Computed values

Calculations on the protonolysis reaction RuH2(PF3)4(g) + HCl(g) → RuHCl(PF3)4(g) + H2(g) with ωB97X-D3(BJ) yield a r(Ru–H) of the reacting bond in the first reactant of 1.63 Å, a MBO of the reacting Ru–H bond in reactant 1 of 0.80, a q(Ru) (Hirshfeld, reactant 1) of -0.03 e, a H–Cl interatomic distance for the bond undergoing reaction in the second reactant of 1.28 Å and a Mayer bond order of the second reactant's reacting hydrogen–chlorine bond of 0.99.

With ωB97X-D3(BJ), we obtain for the gas-phase ligand exchange Ru(acac)3 + BH3 → RuH(acac)2 + BH2OC(CH3)(CHC(CH3)(O)) (acac: acetylacetonate) a Ru–H internuclear separation for the new bond in the first-listed product of 1.53 Å, a Mayer bond index for the Ru-H bond formed in the first product of 1.00, a charge on Ru in the first product from Hirshfeld population analysis of 0.46 e, a d(B–O) of the new bond in the second product of 1.53 Å, a Mayer bond order of the new B-O bond in the second product of 1.58 and a q_Hirshfeld(B) in product 2 of 0.06 e.